HSE06-D3(BJ)//r2SCAN+rVV10 run on otherwise clean AlAs(110), reaction CH3* → CH3(g) (desorption of a radical) at a surface Al atom, a neighbouring As bears nothing, 1.36 nm² cell (remark: not checked against measurements) finished: desorption energy, ΔE_des = 1.59 eV
PBE0-D3(BJ) run on gas-phase reaction V(NEtMe)4 → V(NHMe)(NEtMe)3 + C2H4 finished: imaginary frequency of the transition state (absolute value) = 668 cm^-1, length of the C-H bond being cleaved at the first-order saddle point = 1.763 Å, length of the N-C bond being cleaved at the first-order saddle point = 1.534 Å, internuclear distance of the partially formed N-H bond in the activated complex = 1.126 Å
PBE0-D3(BJ) run on gas-phase reaction TaH(NMe2)4 → Ta(NMe2)3 + HNMe2 (remark: not checked against measurements) finished: ΔH_rxn at 298 K = 229.3 kJ mol⁻¹, entropy change of the reaction at 298 K and 1 bar = 186 J/(mol K)
LDA + Landauer transport run on Co segregated at the fcc Rh Σ5 (210)[001] symmetric tilt GB, sitting substitutionally on Rh positions, solute excess counted as 1.24 solute atoms per nm² (remark: the same calculation in r2SCAN missed its lab check on pure metals' clean boundaries; what a magnetic solute adds depends strongly on the functional; may not be converged) finished: spin-up resistance-area product = 0.693 fΩ m², spin-down specific resistance = 0.671 fΩ m²
transition-state theory with Eckart tunneling on PBE0-D3(BJ)//ωB97X-D3(BJ) run on the gas-phase protolysis GaF3 + HCOOH → Ga(HCOO)F2 + HF (remark: the same calculation in ωB97M-V missed its lab check on rates; in ωB97M-V at 300 °C it's limited by collisions, so only an upper bound; overstated, as the saddle lies below the reactants) finished: log10 of the high-pressure-limit rate constant (cm³ molecule⁻¹ s⁻¹) at 100 °C = -9.4, log10 of the high-pressure-limit rate constant (cm³ molecule⁻¹ s⁻¹) at 200 °C = -9.4, log10 of the high-pressure-limit rate constant (cm³ molecule⁻¹ s⁻¹) at 300 °C = -9.5, log10 of the high-pressure-limit rate constant (cm³ molecule⁻¹ s⁻¹) at 400 °C = -9.8
DFT-r2SCAN run on hydrogen interstitial in low-density a-InGaZnO4 with a density of 4.75 g cm⁻³, charge +1, hydroxyl configuration, O coordinated to Ga at 1.84 Å and Zn at 1.93 Å, second-nearest O to H at 2.21 Å (remark: a learned potential made the glass; this method's wavenumbers just missed their lab check) finished: harmonic O–H stretch wavenumber = 3578 cm^-1, O–H distance = 0.975 Å, Bader charge of H = 0.62 e
r2SCAN+rVV10 run on a 6-atom Ni cluster on Al(111) (remark: this method missed its lab check; reactions weren't searched for, so a lower one may exist) finished: energy of a surface-bond-breaking form relative to the ground-state intact form = -4.37 eV
r2SCAN ΔSCF run on quartz (SiO2) [P3_221], C substituting for Si paired with S substituting for O, charge 0, atom: C with 3 O at 1.38 to 1.40 Å and 1 S at 1.86 Å, part of the defect (remark: such values missed their lab check) finished: C 1s XPS chemical shift vs. C on the Si site (q = 0) = -1.44 eV, initial-state C 1s binding-energy shift with respect to the C_Si defect with charge 0 = -0.86 eV, C 1s XPS shift due to final-state effects (referenced to carbon substituting for silicon in the 0 charge state) = -0.58 eV